Calculated properties

crystal & symmetry & method & formation energy of a compound per Ga atom by the RPA [eV] \\
\hline
Ga$_{3}$Ti$_{4}$ & P6/mmm & derived from the RPA on formation and cohesion (on PBEsol's orbitals) & -1.08 \\
Ti2Ga3 & P4/m & derived from the RPA on formation and cohesion (on PBEsol's orbitals) & -0.83 \\